DFT results

| formula | symmetry | experiment | theory | result |
|---|---|---|---|---|
| monoclinic iron phosphate | P2_1/c, monoclinic | FePO4 (phase not stated): refractive index 1.75 (at 589 nm, middle principal value) | r²SCAN+U shifted to the HSE06 gap | RI (long-wavelength limit) 1.57; ion-clamped dielectric constant 2.45; n(589 nm) 1.60; birefringence in the long-wavelength limit 0.009; Δn at 589 nm 0.011; Abbe number (νd) 22 |
| HoPd2Si2 | I4/mmm | - | r2SCAN | ρλ product along the least favorable axis 14.5 ×10⁻¹⁶ Ω m² |
| trigonal CsMnRuCl6 | P312, trigonal | - | r²SCAN+U+rVV10 | in-plane (ab) hole effective mass 7.5 m_e; c-axis hole effective mass 39 m_e |
| monoclinic FrHgSn | Cm, monoclinic | - | r2SCAN | dNN(Sn–Sn) 2.92 angstrom; closest Hg–Sn contact distance 2.96 angstrom; closest Fr–Hg contact distance 3.86 angstrom; closest Fr–Sn contact distance 3.89 angstrom |
| CrAmOS2 | C2/m | - | r2SCAN | absolute local spin moment on Am including SOC 5.23 μ_B; net spin moment with SOC 8.84 μB per formula unit |
| orthorhombic Pt2SnBi | Pmmn, orthorhombic | - | r2SCAN | DOS(EF) 0.42 per eV per atom |
| TlYBr4 | C2/m | - | r²SCAN+rVV10 shifted to the HSE06 gap | direct absorption edge (α = 1 μm⁻¹) 4.58 eV; calculated blueshift of the absorption onset from the bandgap 1.04 eV; direct absorption edge (α = 10 μm⁻¹) 4.92 eV; absorption coefficient at 589 nm from direct transitions 0.00 per μm; ideal PCE at 0.5 μm absorber thickness (direct transitions only) 0.1 % |
| orthorhombic Cr6FeRh5 | Immm, orthorhombic | - | r2SCAN | ⟨q_Bader⟩(Cr) 0.71 e; ⟨q_Bader⟩(Fe) 0.17 e; ⟨q_Bader⟩(Rh) -0.89 e |
| NZP-type CdZr4(PO4)6 | - | - | r2SCAN | mean atoms-in-molecules (AIM) basin volume for Cd 16.9 Å³; mean atoms-in-molecules (AIM) basin volume for Zr 10.1 Å³; mean atoms-in-molecules (AIM) basin volume for P 2.8 Å³; mean atoms-in-molecules (AIM) basin volume for O 16.9 Å³ |
| hexagonal YPdZn | P-62m, hexagonal | - | r2SCAN | Re(ε) at 633 nm -6.4; imaginary part of the dielectric constant at a wavelength of 633 nm 12 |
| YSc2Ru3 | P4/mmm | - | r2SCAN | reflectance at a wavelength of 450 nm 38 %; reflectance at a wavelength of 550 nm 44 %; reflectance at a wavelength of 633 nm 37 %; reflectance at a wavelength of 650 nm 36 % |
| orthorhombic NbFe6Al6 | Immm, orthorhombic | - | r2SCAN | ⟨q_Bader⟩(Nb) 0.70 e; ⟨q_Bader⟩(Fe) -1.35 e; ⟨q_Bader⟩(Al) 1.23 e |
| orthorhombic Y2Ag3Si | Fmmm, orthorhombic | - | r2SCAN | mean atoms-in-molecules (AIM) basin volume for Y 16.2 Å³; mean atoms-in-molecules (AIM) basin volume for Ag 24.0 Å³; mean atoms-in-molecules (AIM) basin volume for Si 23.8 Å³ |
| triclinic SrCa7Mn5Ti3O22 | P1, triclinic | - | r²SCAN+U | closest Ti–O contact distance 1.80 angstrom; closest Mn–O contact distance 1.88 angstrom; closest Ca–O contact distance 2.23 angstrom; closest Sr–O contact distance 2.43 angstrom |
| tetragonal KBa2Cr2F11 | I4/mmm, tetragonal | - | r²SCAN with spin–orbit coupling | orbital moment of Cr for c-axis magnetisation -0.024 μ_B; orbital moment of Cr for a-axis magnetisation -0.025 μ_B |
| Pu(SeO3)2 | P21/c | - | r2SCAN | ratio of bulk modulus to shear modulus 1.68; longitudinal elastic wave velocity (vl) 3.63 km s⁻¹; shear-wave speed cs 2.09 km s⁻¹; mean acoustic wave velocity 2.32 km s⁻¹; Debye temp. 283 K; glass limit of κ_lat 0.73 W/(m·K) |
| hexagonal GdCoSnH2 | P6_3/mmc, hexagonal | - | r2SCAN | ΔHf -0.42 eV/atom |
| orthorhombic BaAu3In | Cmcm, orthorhombic | - | r2SCAN | Vzz(Ba) -2.14 ×10²¹ V/m²; EFG asymmetry (Ba) 0.91; absolute value of the nuclear quadrupole coupling constant of barium 12.2 MHz; highest Ba NQR frequency 6.88 MHz; Vzz(In) -8.99 ×10²¹ V/m²; EFG asymmetry (In) 0.47 |
| orthorhombic Ca3Rh2P2 | Pbcm, orthorhombic | - | r2SCAN | closest Rh–P contact distance 2.38 angstrom; closest Ca–P contact distance 2.89 angstrom; closest Ca–Rh contact distance 2.91 angstrom |
| monoclinic LiYGe2O6 | C2/c, monoclinic | - | r2SCAN | number of 2p electrons per oxygen atom in filled states 5.0; O 2p-band center vs. VBM (occupied states) -1.82 eV |
| Ba2PtSe | R-3m | - | r²SCAN+rVV10 | in-plane (ab) hole effective mass 0.87 m_e; c-axis hole effective mass 0.42 m_e |
| MgTiRh2 | Fm-3m | - | r2SCAN | ⟨q_Bader⟩(Mg) 1.59 e; ⟨q_Bader⟩(Ti) 1.51 e; ⟨q_Bader⟩(Rh) -1.55 e |
| tetragonal MgIr2Sn | P4/mmm, tetragonal | - | r2SCAN | mean atoms-in-molecules (AIM) basin volume for Mg 4.9 Å³; mean atoms-in-molecules (AIM) basin volume for Ir 21.7 Å³; mean atoms-in-molecules (AIM) basin volume for Sn 14.8 Å³ |
| KH2AsO4 | I-42d | - | HSE06 | calculated energy band gap 6.35 eV |